* wurtzite AlN (P63mc), Hf on Al's site next to a vacancy of Al, charge -1, spin 1/2, about C1 symmetry, nucleus: N with 4 Al at 1.89 to 1.90 Å, 2.89 Å from the atom with the most spin: DD-PBE0 on HSE06 geometries isotropic part of the nitrogen-14 hyperfine tensor 4.32 MHz, ¹⁴N anisotropic hyperfine constant b (A∥ = a + 2b) 2.05 MHz, ¹⁴N nuclear quadrupole coupling constant -0.06 MHz, N↑ − N↓ in the atom's Voronoi cell 0.035 electrons